Calculated properties

crystal  space group  system  theory  result
TaCuRb2Se4(010)  Fddd, #70  13.8 Å film  PBEsol  ionisation energy 4.4 eV
CaSrSe3S  Aem2, #39  -  HSE06  average volume per atom 25 Å³ per atom
Al2YLa  P4/mmm, #123  substitutional indium impurity at the aluminum site, 1 in 16  r2SCAN  lattice parameter along the a axis 3.717 Å; c 7.439 Å; avg. dopant–NN distance (13 neighbors) 3.408 Å; volumetric strain based on volume per atom 0.866 %
Rh2ZnSn4  R-3m  (10-11) surface, 7.4 Å film  PBEsol  density of states within about 0.2 eV of the Fermi energy 0.540 states/eV per atom